Crystal & System & Theory & Remark & Onset energy of the oxygen K-edge NEXAFS spectrum at the 0.25 Mb level [eV] & O K-edge absorption centroid position in the 528–548 eV window [eV] & Position of the 1st of 5 absorption peaks at the O K edge [eV] & Energy position of oxygen K-edge XANES peak 2 of 5 [eV] & O K-edge absorption peak energy (3rd of 5 peaks) [eV] & Energy of the 4th of 5 peaks in the oxygen K-edge X-ray absorption spectrum [eV] \\
\hline
amorphous InGaZnO4 (cooled at 270 K/ps) & O atom (neighbours Zn at 1.98 Å (which has 4 O), Zn at 1.99 Å (5 O), In at 2.04 Å (4 O), Zn at 2.18 Å (4 O); 3.21 Å from the defect) at an O vacancy (charge +2; the missing O was bonded to 2 In and 1 Ga; nearest metals Ga at 1.9 Å, In at 2.4 Å, In at 2.6 Å, Ga at 3.5 Å and Ga at 3.5 Å), 1 eV broadening, energy scale calibrated to ZnO's measured peak & LAK with a full core hole on r2SCAN geometries & such values missed their lab check; a learned potential made the glass & 530.15 & 538.43 & 530.5 & 534.7 & 537.9 & 541.2 \\